Relaxed structures from a DFT study of the reaction Ni(dmap)2* → Ni(dmap)* + dmap* on Ni/Si-terminated NiSi(111) precovered with 3.9 CH3 per nm²

They can include metastable forms and reference structures, such as a clean host or a free molecule. Learned potentials proposed many of the starting structures, and made any amorphous part.

A slab (C6H18Ni56Si64), relaxed in rev-vdW-DF2 with the first 68 atoms held:
144
Lattice="12.7812 0 0 -2.3901 12.0786 0 0 0 27.5" pbc="T T F"
Si 12.391 1.375 6
Si 5.402 4.395 6
Si 11.195 7.415 6
Si 4.207 10.434 6
Ni 7.761 0.351 6.214
Ni 0.773 3.371 6.214
Ni 6.566 6.391 6.214
Ni -0.422 9.41 6.214
Si 2.795 2.331 6.349
Si 8.588 5.351 6.349
Si 1.6 8.37 6.349
Si 7.393 11.39 6.349
Si 8.068 2.721 6.425
Si 1.08 5.741 6.425
Si 6.873 8.76 6.425
Si -0.115 11.78 6.425
Ni 10.09 1.681 6.56
Ni 3.102 4.701 6.56
Ni 8.895 7.721 6.56
Ni 1.907 10.74 6.56
Si 5.46 0.657 6.774
Si 11.253 3.677 6.774
Si 4.265 6.697 6.774
Si 10.058 9.716 6.774
Ni 4.741 2.824 7.511
Ni 10.534 5.844 7.511
Ni 3.546 8.863 7.511
Ni 9.339 11.883 7.511
Ni 1.213 1.257 7.78
Ni 7.007 4.277 7.78
Ni 0.018 7.296 7.78
Ni 5.811 10.316 7.78
Si 7.483 0.404 8.517
Si 0.494 3.424 8.517
Si 6.288 6.443 8.517
Si -0.701 9.463 8.517
Ni 8.646 2.4 8.731
Ni 1.658 5.42 8.731
Ni 7.451 8.439 8.731
Ni 0.463 11.459 8.731
Si 10.668 1.36 8.866
Si 3.16 1.75 8.942
Si 3.68 4.379 8.866
Si 8.953 4.77 8.942
Si 9.473 7.399 8.866
Si 1.965 7.789 8.942
Si 2.485 10.419 8.866
Si 7.758 10.809 8.942
Ni 5.182 0.71 9.077
Ni 10.975 3.73 9.077
Ni 3.987 6.749 9.077
Ni 9.78 9.769 9.077
Si 6.345 2.706 9.291
Si -0.643 5.725 9.291
Si 5.15 8.745 9.291
Si -1.838 11.765 9.291
Ni -0.167 1.853 10.028
Ni 5.627 4.873 10.028
Ni -1.362 7.892 10.028
Ni 4.432 10.912 10.028
Ni 9.087 0.286 10.296
Ni 2.099 3.305 10.296
Ni 7.892 6.325 10.296
Ni 0.903 9.345 10.296
Si 8.368 2.453 11.033
Si 1.38 5.472 11.033
Si 7.173 8.492 11.033
Si 0.185 11.512 11.033
Ni 3.719 1.422 11.225
Ni 2.542 7.473 11.239
Ni 9.505 4.477 11.257
Ni 8.316 10.511 11.261
Si 5.731 0.352 11.417
Si 11.499 3.396 11.402
Si 4.54 6.383 11.432
Si 10.314 9.416 11.428
Si 11.021 0.788 11.471
Si 4.033 3.782 11.483
Si 9.838 6.811 11.481
Si 2.85 9.824 11.456
Ni 6.054 2.717 11.573
Ni -0.909 5.763 11.593
Ni 4.865 8.752 11.577
Ni -2.135 11.788 11.557
Si 7.234 4.71 11.741
Si 0.258 7.756 11.725
Si 6.04 10.744 11.739
Si 1.43 1.726 11.783
Ni 7.682 0.827 12.55
Ni 0.641 3.927 12.604
Ni 6.5 6.867 12.562
Ni -0.514 9.947 12.572
Ni 9.85 2.327 12.832
Ni 8.703 8.366 12.844
Ni 1.738 11.353 12.819
Ni 2.925 5.326 12.855
Si 3.37 1.297 13.625
Si 2.16 7.393 13.634
Ni 11.472 0.425 13.665
Ni 4.509 3.402 13.702
Ni 10.326 6.46 13.691
Ni 3.302 9.449 13.664
Ni -0.186 7.617 13.844
Si 6.433 2.245 13.928
Si 11.799 2.768 13.886
Ni 6.859 4.511 13.887
Si 5.219 8.293 13.931
Ni 5.633 10.545 13.878
Si -1.784 11.388 13.902
Ni 1.009 1.596 13.96
Si 4.918 5.765 13.983
Si 10.662 8.804 13.95
Si 3.699 11.799 13.961
Si 2.3 3.486 14.202
Si 9.409 4.307 14.238
Si -0.577 5.298 14.22
Si 8.09 10.32 14.191
Si 9.256 0.464 14.251
Si 8.103 6.513 14.257
Si 1.074 9.587 14.274
C 0.03 5.237 16.045
C 8.863 0.742 16.099
C 9.5 4.016 16.148
H 1.071 5.583 16.125
C 7.701 6.811 16.101
C 0.831 9.939 16.123
C 8.337 10.094 16.101
H 8.084 1.508 16.22
H 6.929 7.587 16.209
H 9.087 9.321 16.317
H 10.252 3.257 16.403
H -0.235 10.071 16.366
H 1.377 10.854 16.398
H -0.046 4.225 16.473
H 8.692 11.041 16.533
H 9.763 1.062 16.642
H 8.531 3.694 16.555
H 9.784 4.955 16.644
H -0.604 5.921 16.631
H 7.325 5.889 16.568
H 8.602 7.131 16.645
H 7.396 9.815 16.596
H 6.107 11.889 16.555
H 1.225 9.102 16.718
